Task: estimate the TPSS result for iridium(III) fluoride (IrF3) in R-3c, no. 167.
Answer: theoretical band gap 1.46 eV

Task: estimate the PET-OMAD-S (machine-learned potential) result for Zn2CdS3 in P3m1, no. 156 (+2.4% biaxial strain in the (11-20) plane).
Answer: mean lattice thermal conductivity at 300 K 10.63 W/(m K), lattice thermal conductivity across the c axis at 300 K 11.37 W/(m K), lattice thermal conductivity along the c axis at 300 K 9.170 W/(m K) and mean lattice thermal conductivity at 300 K with a single isotope of each element 11.11 W/(m K)

Task: estimate the r²SCAN result for K2BaMo2O8 in R-3m (+2% uniaxial strain along [1-100]).
Answer: mean transverse strain -0.554 %

Task: estimate the r²SCAN result for CrIr5 in Cmmm (on the lattice of CrCu5).
Answer: lowest optical phonon at the zone centre (negative if imaginary) 146.1 cm⁻¹

Task: estimate the HSE06 result for Hf2Ca3O7 in I4/mmm, no. 139.
Answer: theoretical band gap 5.12 eV

In the lab, CdS (hexagonal, P63mc) shows a size of the birefringence of 0.023 (at 589 nm).
Task: estimate the PBEsol result for zinc-blende cadmium(II) sulfide in F-43m, no. 216.
Answer: birefringence (extraordinary less ordinary index) 0.000

Q: What does LDA give for Nb3TaS8 in C2/m, no. 12?
A: The density of states within about 0.4 eV of the Fermi level is 0.480 states/eV per atom.

Q: What does PBEsol give for RhNaCs2Cl6 in Fm-3m, no. 225?
A: The formation energy is -1.51 eV/atom.

Q: What does PET-OMat-S (machine-learned potential) give for Ru3Ta2La in P4/mmm, no. 123?
A: The highest zone-centre vibration of the computed cell is 220.3 cm⁻¹.

Task: estimate the LDA result for GaBiO4 in Cmmm.
Answer: formation energy -1.50 eV/atom

In the lab, CoAl (Pm-3m) shows a Young's modulus of 294 GPa (B2).
Task: estimate the PET-OMAD-S (machine-learned potential) result for B2 cobalt monoaluminide in Pm-3m, no. 221.
Answer: shear modulus (Hill average) 114.3 GPa, Young's modulus (Hill average) 283.0 GPa, elastic constant C11 287.0 GPa, elastic constant C12 126.5 GPa, elastic constant C44 144.9 GPa and highest zone-centre vibration of the computed cell 391.4 cm⁻¹

Q: What does optB88-vdW give for ZrAl2O5 in Cmcm, no. 63 (+1% biaxial strain in the (001) plane, other dimensions held)?
A: The theoretical band gap is 4.78 eV.